DFT results

HSE06 on r2SCAN geometries predicts that an H atom (neighbours In at 1.87 Å (which has 5 O), In at 1.94 Å (5 O); nearest O at 2.45 and 2.67 Å) at an O vacancy holding two H (charge +2; as one H on metal and a hydroxyl; the missing O was bonded to 4 In; nearest metals In at 1.9 Å, In at 2.0 Å, In at 2.4 Å, In at 2.6 Å and In at 3.3 Å) in amorphous In-Zn oxide (In:Zn = 2:1) (remark: such values missed their lab check, which had only other elements; a learned potential made the glass; includes a lasting rearrangement of the glass) has a quadrupole coupling C_Q of ²H of 0.063 MHz and a field-gradient asymmetry η of 0.14.

LAK on r2SCAN geometries gives an In atom (bonded to 5 O; 3.95 Å from the defect) at an O vacancy holding two H (charge 0; as two H on metals; the missing O was bonded to 1 In, 1 Ga and 1 Zn; nearest metals Ga at 1.7 Å, Zn at 2.1 Å, In at 2.2 Å, Zn at 3.4 Å and Ga at 3.5 Å) in amorphous In-Ga-Zn oxide (In:Ga:Zn = 2:1:2) (remark: such values missed their lab check, which had only other elements; a learned potential made the glass) a quadrupole coupling C_Q of ¹¹⁵In of 300 MHz.

ωB97M-V//r2SCAN+rVV10 gives the reaction Zr(CF3COO)4* → Zr vacancy + Zr(CF3COO)4(g) at a top Zr atom (originally bonded to 6 F; already out on the surface, 6.4 Å from its lattice site) on fluorinated (-111) facet of m-ZrO2 carrying 18.0 F per square nanometre (restructured surface, 1.33 nm² supercell) (remark: not checked against measurements; crowded by its periodic images; includes a rearrangement of the surface; the surface has many rebuilt forms, and lower ones may exist; the surface is metastable, as it has a lower form) a desorption energy of the etch product of 5.04 eV.

r2SCAN molecular dynamics predicts that the nitrogen recoil atom in BN (boron nitride) (h-BN structure, bonded to 3 B, 192-atom cell, 0 K, r2SCAN+rVV10 lattice parameters, PKA direction [1 -0.27 -0.73 -0.74] in four-index notation, 64° off-bond, 0.7 Å impact parameter on the B atom 4.0 Å ahead, individual trajectory, recoil energy 29.7 eV) has a time of the highest potential energy of 52.8 fs, a distance of the struck atom from its site (at the highest potential energy) of 2.67 Å, a closest B-B approach in the cell of 1.97 Å, a closest B-N approach in the cell of 1.19 Å and a closest N-N approach in the cell of 1.30 Å.

RPBE//r2SCAN+rVV10 gives the ligand transfer O* + POCl3 → O-POCl2* + Cl*, which hands Cl to a top Zn atom (originally bonded to 3 O) on bare wz-ZnO(10-10) (1.34 nm² supercell) (remark: not checked against measurements) an adsorption energy before reaction (negative if bound) of -0.06 eV and a reaction energy (from the separated reactants to the product) of -2.02 eV.

LAK on r2SCAN geometries predicts that Zn-doped GaSb (F-43m, 5.5×10²⁰ cm⁻³, 3.12% of Ga sites substituted) (neutral dopants in a periodic supercell, lattice constants fixed at the undoped r2SCAN+rVV10 values, without SOC) (remark: the same calculation in HSE06 missed its lab check) has a rise of the absorption edge (undoped host with as many holes in rigid bands) of 0.471 eV, an optical effective mass (undoped host with as many holes in rigid bands) of 0.325 m_e and a unscreened plasma energy (undoped host with as many holes in rigid bands) of 1.53 eV.

r2SCAN on r2SCAN+rVV10 geometries predicts that a C atom (in C12H33HfN4; bonded to 3 H and C; one of 4 alike) of reacted Hf(NEtMe)4 (turned into C12H33HfN4 (with H from the slab, on Ga and O)) on non-crystalline InGaZnO4 carrying 6.9 OH per nm² of surface (θ = 0.43 nm⁻²) (remark: one small patch, and a learned potential made the glass; the surface is metastable, as it has a lower form; other products may be lower) has a Bader charge of C (ground state) of -0.05 e, a Bader charge of C (with the core hole, counting its charge) of -1.10 e, an adsorbate's gain of Bader electrons with the core hole (which overstates the charge transfer) of 0.13 and a range of the initial-state C 1s shifts over the like atoms (highest less lowest) of 0.27 eV.

PBEsol on r2SCAN+rVV10 geometries predicts that a polar o-phase (Pca21) HfO2 (101) film with 8 layers of metal ions and vacuum on both sides (polar c axis, 2 N substituting 3 O, 1 times on each face per 36 Å² cell, positive and negative faces as set by the polarization at the cut) (remark: not checked against measurements; the film left that phase as it relaxed, and what it became depends on the search; the bare film is only metastable) has an energy change from the bare film (per 3 O replaced by 2 N, taking up NH3 and giving off H2O, negative if favorable) of 3.467 eV.

ωB97M-V/SMD//B3LYP-D4 predicts that the second transition state in the aqueous cleavage of the Si-Si bond of SiHF-Si on an edge of a ten-atom cage cut from silicon and capped with H, as on a (100) face (a cluster model of silicon) by water (helped by H3PO4) (3 further explicit waters, etchant at 1 mol/L, associative path; at this point: Si-Si breaks) has a Si-Si Wiberg bond order (bond to the leaving group) of 0.10, an intrinsic atomic orbital charge on the central Si of 1.26 e and an intrinsic atomic orbital charge on the leaving Si of -0.44 e.

HSE06 on r2SCAN geometries predicts that an O atom (bonded to 1 In, 1 Ga and 1 Zn; 3.09 Å from the defect) at an O vacancy holding one H (charge +1; as H on metal; the missing O was bonded to 2 Ga and 1 Zn; nearest metals Zn at 1.6 Å, Ga at 1.7 Å, Ga at 3.1 Å, Ga at 3.1 Å and Ga at 3.3 Å) in amorphous In-Ga-Zn oxide (In:Ga:Zn = 1:4:1) (remark: such values missed their lab check; a learned potential made the glass) has a quadrupole coupling C_Q of ¹⁷O of 4.99 MHz.

r2SCAN+rVV10 predicts that the ligand transfer F* + SOCl2 → Cl* + SOFCl, which hands Cl to a top Al atom (originally bonded to 4 F and 2 O) on AlOF in the amorphous phase (1.39 nm² supercell) (remark: this method missed its lab check on barriers; a higher saddle may lie on the way; a lower path may exist; one site of one small amorphous model; the barrier may be largely the molecule's release from another site; the starting site has a lower form) has an activation barrier (from the adsorbed state) of 1.43 eV, a transition-state energy (relative to the separated reactants) of 0.43 eV and a reverse barrier (from an intermediate) of 0.03 eV.

r2SCAN meta-GGA gives interstitial H near the interface of amorphous Al2O3 on amorphous SiO2 (1.5 Å into the amorphous Al2O3 from interface 1, bonded to 1 O at charge +1, bonded to 2 Al at charge -1) (remark: one site in one model; a metastable level in HSE06; the H stays a proton, with its electrons on the stack's own atoms; its depth differs with its charge; the same calculation in HSE06 missed its lab check) a transition level above valence band of amorphous Al2O3 (0/-1) of 1.41 eV.

r2SCAN meta-GGA predicts that carbon substituted for silicon at the (101) twin boundary in C54-structured TiSi2 (on the Si site 2.1 Å from the boundary plane, 1 solute atom per 0.80 nm², a < b < c setting) (remark: not checked against measurements) has a segregation energy from its most stable form, off the lattice sites beside an empty Si site, in bulk TiSi2 (negative if bound) of 0.08 eV.

RPBE + harmonic transition-state theory on rescaled r2SCAN geometries and vibrations predicts that Cl interstitial migration in Ti2AlN (P63/mmc, no. 194) (direction of maximum diffusivity, which lies in the (001) plane) (remark: not checked against measurements; one saddle of the network is mostly a move of host atoms, with an assumed prefactor; most of the impurity would be trapped at vacancies, so a measured diffusivity would be lower) has a log10 of the diffusivity in m²/s (100 °C) of -24.2, a log10 of the diffusivity in m²/s (400 °C) of -16.2, a log10 of the diffusivity in m²/s (800 °C) of -12.4, an activation energy of diffusion (Arrhenius slope at 400 °C) of 1.34 eV and a log10 of the diffusion prefactor D0 in m²/s (400 °C) of -6.2.

HSE06 hybrid DFT predicts that Ca on Ga's site next to interstitial Ga in β-Ga2O3 (C2/m) (charge +1, spin 1/2, on the Ga site with 6 O at a mean 2.00 Å, about C1 symmetry, nucleus: O with 3 Ga at 1.84 to 1.94 Å, 2.91 Å from the atom with the most spin) (remark: this charge is never the stable one) has a net p spin on the atom (in its PAW sphere) of 0.064 electrons.

GGA-PBEsol predicts that the band of the antisymmetric N-C stretch of CH3 bonded to N (mixed with the rock of CH3 bonded to N; the lower in wavenumber of 2 such; 2 modes per cell) at the reacting site after the step Ti(NMe2)4 → Ti(NMe2)3* + NMe2* on ruthenium(0001) carrying a quarter monolayer of oxygen in hcp hollows, (2×2) (1.0 nm² surface cell) (remark: not checked against measurements; the product may have lower forms) has an infrared intensity (per cell, field normal to the surface) of 0.0 km/mol.

rev-vdW-DF2 predicts that the reaction Si(CH3)(CHCH2)* → SiCH3* + CH2CH* on Al/Cu-terminated θ-CuAl2(101) (remark: this method missed its lab check; the surface itself rearranges) has an activation barrier from the adsorbed reactant of 0.63 eV.

r2SCAN meta-GGA predicts that GaSb (F-43m) with Te on 3.12% of the Sb sites (5.5×10²⁰ cm⁻³) (periodic array of neutral dopants, at the undoped r2SCAN+rVV10 lattice, no spin-orbit coupling) (remark: not checked against measurements) has a Fermi level above the conduction band edge (undoped host with as many electrons in rigid bands) of 0.544 eV and a density of states at the Fermi level (undoped host with as many electrons in rigid bands) of 3e+21 per eV per cm³.

optB88-vdW//rev-vdW-DF2 predicts that cleavage of NiCl2* into NiCl* and Cl* on NiSi(111) with Ni/Si termination and 6.9 preadsorbed Cl per nm² (supercell area of 1.16 nm²) (remark: the same calculation in rev-vdW-DF2 missed its lab check on clean surfaces' barriers; the saddle has no imaginary mode on a rigid slab; the layer rearranges into a higher form than its reference, and a lower one may exist) has an energy of the transition state relative to the gas-phase reactant of -1.86 eV and an energy of the transition state less that on the clean surface, both relative to the gas of 1.96 eV.

r2SCAN meta-GGA predicts that one Mn atom dissolved in the fluorosilicate dielectric (SiOF) with 7% F (charge state q = 0, lowest-energy site per supercell, averaged over supercells) (remark: not checked against measurements; the glass is a bond-switching model) has a solution energy (against bulk Mn) of 2.02 eV and a solution energy (against a free Mn atom) of -1.20 eV.

r2SCAN+rVV10 gives the reaction N-H* + MoO2Cl2 → N-MoO2Cl* + HCl (first ligand exchange) on θ-TaN(0001), with a full layer of NH in the places of the next N (0.89 nm² supercell) (remark: not checked against measurements; its electronic state is in doubt) a reaction energy (from the separated reactants to the separated products) of -1.09 eV.

r2SCAN ΔSCF on r2SCAN+rVV10 geometries predicts that a C atom (in a molecule with no bond to the surface; bonded to 3 H and N; one of 8 alike) of intact adsorbed Hf(NMe2)4 on β-Si3N4(0001) surface with 6.0 NH2 and 6.0 NH groups per nm² (θ = 0.67 nm⁻²) (remark: its lab check passed, but had no case like this) has a core-level C 1s binding energy (from the vacuum level of the adsorbate-free surface, calibrated to one measured line) of 290.29 eV.

r2SCAN+rVV10 gives the band of the Si-O stretch of OH bonded to Si (the higher in wavenumber of 2 such; 2 modes per cell) at the reacting site after the step O-H* + Hf(NEtMe)4 → O-Hf(NEtMe)3* + HNEtMe on amorphous SiO2 surface carrying 4.1 × 10¹⁴ OH/cm² (1.5 nm² surface cell) (remark: such values missed their lab check in r2SCAN+rVV10; one small patch, and a learned potential made the glass; the product may have lower forms) a harmonic wavenumber (intensity-weighted mean) of 980 cm-1 and a harmonic wavenumber with D in place of H of 973 cm-1.

HSE06 hybrid DFT gives a Ni-for-Ti substitution (Ni_Ti) in tetragonal strontium titanium trioxide (charge -1, spin 1/2, about C1 symmetry, nucleus: Ti with 6 O at 1.89 to 2.04 Å, 3.89 Å from the atom with the most spin) (remark: hardly checked against measurements for such a metal; some of the distortion may be the host's own) an isotropic ⁴⁷Ti hyperfine coupling a of -0.63 MHz and an axial ⁴⁷Ti hyperfine coupling b (A∥ = a + 2b) of 0.16 MHz.